Task: estimate the r²SCAN+D3(BJ)-ATM result for the (110) surface of TaNbSe8 (P422) (16.7 Å film) (remark: doubtful: it includes the strain energy of another functional's geometry).
Answer: surface formation energy 0.23 J/m2

Q: What does DFT-PBE give for the (11-20) surface of NiAuSn2 (P-3m1) (6.3 Å film)?
A: The surface formation energy is 0.83 J/m2.

Q: What does WC give for the (10-10) facet of BiMn (P63/mmc) (11.2 Å film)?
A: The surface formation energy is 0.91 J/m2.

Task: estimate the DFT-PBEsol result for the (110) surface of AlN (F-43m) (10.8 Å film).
Answer: surface formation energy 2.43 J/m2

Task: estimate the DFT-PBE result for the (111) facet of face-centered cubic Co (10.2 Å film).
Answer: surface formation energy 2.14 J/m2
As measured, Co (Fm-3m) has a mean surface energy of 2.282 J/m² (high temperature, near melting point).

Q: What does rSCAN give for the (110) facet of CuGeLi2 (F-43m) (8.5 Å film) (remark: doubtful: it includes the strain energy of another functional's geometry)?
A: The surface formation energy is 0.91 J/m2.

Q: What does MACE-MPA-0 (machine-learned potential) give for the (100) facet of MoW4 (C2/m) (12.9 Å film)?
A: The surface formation energy is 3.58 J/m2.

Q: What does DFT (LDA) give for the (10-10) facet of HgS (P63mc) (3.7 Å film)?
A: The surface formation energy is 0.38 J/m2.

Q: What does PBEsol+D3(BJ) give for the (110) facet of orthorhombic tridymite (O2Si) (C2221) (4.4 Å film) (remark: doubtful: it includes the strain energy of another functional's geometry)?
A: The surface formation energy is 0.75 J/m2.
In the lab, O2Si (amorphous) shows a mean surface energy of 0.27 J/m² (surface enthalpy).

Task: estimate the r²SCAN+SOC result for the (010) facet of B4ThW (Cmmm) (9.6 Å film) (remark: doubtful: it includes the strain energy of another functional's geometry).
Answer: surface formation energy 2.33 J/m2

Task: estimate the DFT-PBEsol result for the (010) facet of Ge2NiPt (P21/m) (3.6 Å film).
Answer: surface formation energy 1.19 J/m2

Task: estimate the DFT-r2SCAN result for the (010) facet of Nb2SnV (Ama2) (11.0 Å film).
Answer: surface formation energy 2.13 J/m2

Task: estimate the WC result for the (11-20) surface of B2CS (R3m) (8.7 Å film) (remark: doubtful: it includes the strain energy of another functional's geometry).
Answer: surface formation energy 1.21 J/m2

Task: estimate the DFT-PBEsol result for the (100) facet of AlAs2Ga2Sb (Pmn21) (6.2 Å film).
Answer: surface formation energy 0.70 J/m2

Q: What does WC give for the (11-20) facet of PdPtTe2 (P-3m1) (10.5 Å film) (remark: doubtful: it includes the strain energy of another functional's geometry)?
A: The surface formation energy is 0.63 J/m2.

Task: estimate the revPBE result for the (11-20) surface of GaAl2P3 (P3m1) (5.8 Å film) (remark: doubtful: it includes the strain energy of another functional's geometry).
Answer: surface formation energy 0.83 J/m2

Q: What does PET-MAD-S 1.6 (machine-learned potential) give for the (100) surface of tetragonal InTe (I4/mcm) (8.6 Å film)?
A: The surface formation energy is 0.15 J/m2.

Task: estimate the LAK result for the (11-20) surface of MgCdTe2 (R3m) (9.3 Å film) (remark: doubtful: it includes the strain energy of another functional's geometry).
Answer: surface formation energy 0.34 J/m2

Task: estimate the r²SCAN+rVV10 result for the (100) facet of FeLiP (P4/nmm) (9.2 Å film) (remark: doubtful: it includes the strain energy of another functional's geometry).
Answer: surface formation energy 1.93 J/m2

Q: What does PET-MAD-S 1.6 (machine-learned potential) give for the (11-20) surface of wurtzite MgTe (P63mc) (11.4 Å film)?
A: The surface formation energy is 0.34 J/m2.

Task: estimate the MACE-MPA-0 (machine-learned potential) result for the (10-10) facet of MgO2Zn (R-3m) (4.4 Å film).
Answer: surface formation energy 1.77 J/m2

Q: What does DFT-PBEsol give for the (100) facet of MoN2Ti3 (Imm2) (4.2 Å film) (remark: doubtful: it includes the strain energy of another functional's geometry)?
A: The surface formation energy is 2.07 J/m2.

Task: estimate the PET-OMAD-S (machine-learned potential) result for the (010) facet of Si4TiV (Amm2) (7.0 Å film).
Answer: surface formation energy 2.02 J/m2

Task: estimate the DFT-PBE result for the (11-20) facet of C2SiTi (P3m1) (9.7 Å film).
Answer: surface formation energy 1.81 J/m2